* ordered In0.25Al0.75N in P3m1, -1% biaxial strain in the (0001) plane: DFT (PBEsol) volume 11 Å³ per atom
* Cd3HgZnSe5 in Cc: DFT (PBEsol) volume 27 Å³ per atom